DFT results

adsorbate-free Mo (110) facet, C atom (in C11H13Hf; bonded to 3 H and Hf, and to Mo of the surface) of reacted HfCp2Me2 (split into C11H13Hf (on Mo) and CH3 (on Mo)), 0.89 nm⁻² coverage by r2SCAN ΔSCF on r2SCAN+rVV10 geometries (remark: not checked against measurements; other products may be lower) → core-level C 1s binding-energy shift (relative to C bonded to 3 H and Hf in gaseous HfCp2Me2, after adding the adsorbate-free surface's work function) -0.34 eV, initial-state part of the C 1s shift (relative to C bonded to 3 H and Hf in gaseous HfCp2Me2, after adding the adsorbate-free surface's work function) 2.34 eV, final-state (screening) part of the C 1s shift (relative to C bonded to 3 H and Hf in gaseous HfCp2Me2, after adding the adsorbate-free surface's work function) -2.68 eV
Si at the Rh(111)/α-quartz SiO₂(0001) coincidence interface with O-terminated SiO₂, 1 solute per 0.81 nm², 13:4 surface unit cell match, twist angle 13.9°, SiO₂ strain -1.5% and -1.5% by RPBE (remark: the same calculation in r2SCAN missed its lab check; an idealized interface, with no sites tried inside the SiO2; a lower, rearranged form isn't counted; the fracture surfaces are metastable; the bare oxygen-rich face may have a lower form) → solute-induced change in the work of separation per solute atom in the Rice-Wang model, solute on the Rh side after fracture (negative = embrittling) 0.23 eV
bare amorphous InGaZnO4, surface Zn atom (bonded to 3 O, and to Cl of the adsorbate; 1.5 Å below the adsorbate-free surface's top heavy atom) beside reacted Cl2 (split into Cl (on Zn) and Cl (on O and Zn)), coverage 0.86 per nm² by HSE06 ΔSCF on r2SCAN+rVV10 geometries (remark: its lab check passed, but had no case like this; one small patch, and a learned potential made the glass; its calibration, in a metal, may not carry over; other products may be lower) → zinc 2p3/2 ionisation energy referred to the adsorbate-free surface's vacuum level after calibration against a single measured line 1027.61 eV
bare Cu(111), one impact of a neutral 15 eV Ar atom, incident along the normal, on a line that passes 0.71 Å from Cu at the top and 1.90 Å from Cu at the top, slab at 0 K by r2SCAN molecular dynamics (remark: not checked against measurements; one trajectory, not a mean) → number of unhealed bond breaks in the slab 0.00
polar orthorhombic (Pca21) HfO₂ with N on 3.12% of the anion sites and compensating vacancies on 1.56% of the O sites, monodomain (111) film under -2% biaxial epitaxial strain, Hf₃₂O₆₁N₂ cell, long axis along 1, polarization (relative to fluorite) along 3 by r2SCAN+rVV10 (remark: not checked against measurements) → e33 piezoelectric coefficient -1.39 C/m2, e31 piezoelectric coefficient -1.02 C/m2, e32 piezoelectric coefficient -1.37 C/m2, e15 piezoelectric coefficient -0.08 C/m2, e24 piezoelectric coefficient 0.68 C/m2
dissociation step *IrH(PF₃)₄ → *IrH(PF₃)₃ + *PF₃ on the (111) facet of Ir by optB88-vdW//rev-vdW-DF2 (remark: this method puts whole depositions too far uphill) → energy change of the surface reaction, each species adsorbed on its own -3.16 eV
gaseous Co(OMe), name: methoxocobalt by binary-encounter-Bethe (BEB) theory on Hartree-Fock orbitals with an ωB97M-V threshold (remark: not checked against measurements; its ionization threshold is unsure; Hartree-Fock's electronic state may differ from DFT's; a ground state's spin is unsure; spin-contaminated) → total electron-impact ionization cross section at 8 eV 0.0392 Å², total electron-impact ionization cross section at 10 eV 0.429 Å², total electron-impact ionization cross section at 12 eV 0.894 Å², total electron-impact ionization cross section at 15 eV 1.71 Å², total electron-impact ionization cross section at 20 eV 3.14 Å², total electron-impact ionization cross section at 30 eV 5.25 Å²
ScF₃(100) slab at its fivefold-coordinated site, reaction Sc* + 3 F* + 2 CH4(g) → Sc vacancy + ScF(CH3)2(g) + 2 HF(g) at a top Sc atom (originally bonded to 5 F), periodic surface cell, 1.62 nm² in area by ωB97M-V//r2SCAN+rVV10 (remark: r2SCAN+rVV10 missed its lab check on which materials etch; the vacancy's form may be peculiar to r2SCAN+rVV10) → overall reaction energy per atom removed 10.67 eV
a-Al₂O₃ with a surface OH coverage of 7.2 per nm², Mo(C6H6)2 adsorbed on a full inhibitor layer of aniline (bound by aniline + OH* → C6H6N* + H2O; 4.5 per nm²), 1.11 nm² of surface per supercell by optB88-vdW//r2SCAN+rVV10 (remark: not checked against measurements; a structure isn't fully relaxed; one patch of a glass that a learned potential made; the slab has a lower form) → molecular ΔE_ads (negative for binding) -0.72 eV
bare RuAl(110), Ru atom (bonded to 7 C, and to 2 Al of the surface) of intact adsorbed tricarbonyl(2,3-dimethylbutadiene)ruthenium, coverage 1.00 per nm² by r2SCAN ΔSCF on r2SCAN+rVV10 geometries (remark: not checked against measurements; at best metastable, as a reacted form is lower; less sure for a transition metal in a compound) → core-level Ru 3d5/2 binding-energy shift (relative to Ru bonded to 7 C in gaseous Ru(dmbd)(CO)3, after adding the adsorbate-free surface's work function) -2.39 eV, initial-state part of the Ru 3d5/2 shift (relative to Ru bonded to 7 C in gaseous Ru(dmbd)(CO)3, after adding the adsorbate-free surface's work function) 0.04 eV, final-state (screening) part of the Ru 3d5/2 shift (relative to Ru bonded to 7 C in gaseous Ru(dmbd)(CO)3, after adding the adsorbate-free surface's work function) -2.43 eV
monoclinic (P21/c) Hf0.5Zr0.5O2 with Sc on 3.12% of the cation sites and Ta on 3.12% of the cation sites, stress-free, one quasi-random Hf15Zr15ScTaO64 cell by DFT-r2SCAN → εr^S (static, mean) 19.0, lowest principal static κ at fixed strain 15.7, intermediate principal low-frequency dielectric constant at constant strain, ionic plus electronic 19.8, highest principal component of the static clamped-strain permittivity 21.6
Al(CH3)2Cl/Ag(111) (clean surface), not dissociated, surface concentration 0.87E14 cm-2 by r2SCAN+rVV10 (remark: this method missed its lab check; counts from the monomer, though the vapour can be largely dimers) → adsorption energy E_ads (negative = exothermic) -1.05 eV
polar orthorhombic (Pca21) Hf₀.₅Zr₀.₅O₂, (101) film, εxx = εyy = -3%, single SQS cell (Hf₁₆Zr₁₆O₆₄) by r2SCAN+rVV10 → mass per unit volume 8.558 g/cm3, effective polar phonon frequency ω_eff 327 cm⁻¹
CdTe (space group F-43m, cubic), Frank partial bounding an intrinsic stacking fault, b = 1/3⟨111⟩, line direction ⟨110⟩, stacking fault on (111), lowest-energy core structure found, dislocation dipole array with core separation 22 Å by DFT-r2SCAN (remark: the same calculation in HSE06 missed its lab check) → highest occupied level relative to the bulk VBM, over both cores (bulk band gap 1.17 eV) 0.76 eV, E_LUMO − E_VBM(bulk), lowest over both cores (bulk Eg = 1.17 eV) 1.17 eV
dissociative electron attachment to gas-phase Mo(C₂H₄)(CO)₃ producing Mo(C₂H₄)(CO)₂⁻ and CO by ωB97M-V//ωB97X-D3(BJ) (remark: not checked against measurements) → 0 K thermochemical limit for the reaction 0.78 eV
zinc-blende AlAs (space group F-43m, cubic), magnesium at an interstitial site by DFT-HSE06 (remark: a further charge may be stable; a lower state may be missing; this method missed its lab check) → highest thermodynamically stable charge state 2 e